SnIrTe (P21, monoclinic) was studied in r2SCAN, where its bulk elastic modulus equals 116 GPa.
NiHI3 (P-1) was studied in r²SCAN+U+rVV10, where its magnetization M equals 0.00 μB/atom.
beta1-NdMg3 was studied in r2SCAN, where its ε′(633 nm) equals -1.1 and its imaginary part of the dielectric function at 633 nm equals 17.
MnPd3O6 (Cmmm) was studied in r²SCAN+U, where its band gap pressure coefficient equals -4.4 meV/GPa, its calculated change in band gap per unit volumetric strain equals 0.86 eV, its calculated aV (lowest direct gap) equals 0.75 eV, its log-log slope of magnetic moment versus volume equals 0.14 and its inverse volume compressibility equals 197 GPa.
Ni2ZnGa (P4/mmm, tetragonal) was studied in r2SCAN, where its modulus of rigidity (G) equals 40.0 GPa, its modulus of elasticity equals 111 GPa, its Poisson's ratio (μ) equals 0.39, its ρ equals 8.92 g/cm^3, its inverse volume compressibility equals 173 GPa and its universal elastic anisotropy index equals 29.
CsTl2Sn2Cl7 (Imm2) was studied in r²SCAN+rVV10, where its mean Bader basin volume V_Bader of Cs equals 40.6 Å3, its mean Bader basin volume V_Bader of Tl equals 32.1 Å3, its mean Bader basin volume V_Bader of Sn equals 23.0 Å3 and its mean Bader basin volume V_Bader of Cl equals 33.9 Å3.
Within r2SCAN, CaRh2In3 (Cmcm, orthorhombic) is found to have a Rh 4d orbital occupancy per atom of 8.5, an occupied Rh 4d band center relative to the Fermi level of -2.28 eV, an In 5s orbital occupancy per atom of 1.2, an occupied In 5s band center relative to the Fermi level of -5.85 eV, an In 5p orbital occupancy per atom of 2.1 and an occupied In 5p band center relative to the Fermi level of -3.09 eV.
RbSeS4 (P-1) was studied in r²SCAN+rVV10 shifted to the HSE06 gap, where its calculated blueshift of the absorption onset from the bandgap equals 0.17 eV, its E_onset (direct absorption, α = 10/μm) equals 2.37 eV, its direct contribution to the absorption coefficient at 589 nm equals 1.8 per μm and its ideal PCE at 0.5 μm absorber thickness (direct transitions only) equals 22.0 %.